rhombohedral BeCdS<sub>4</sub>Zn<sub>2</sub> [No. 160] was studied in DSH+SOC, where its calculated band gap equals 3.38 eV.
Within DFT (PBEsol), K2TeSOF4 [Cm] is found to have a calculated band gap of 2.05 eV.
trigonal AgAuIn<sub>2</sub> [No. 164] (on the lattice of PdAuIn2) was studied in OFR2, where its calculated band gap equals 0.00 eV.
CsRbCa2As2 [P4mm] was studied in HSE06 hybrid DFT, where its calculated band gap equals 1.97 eV.